{"compound": "ordered Mg0.5Zn0.5O", "space_group": "P3m1, trigonal", "method": "derived from HSE06, and from the study of doping limits (r2SCAN, against HSE06's band edges)", "separation of the n-type and p-type Fermi-level pinning energies [eV]": 4.39}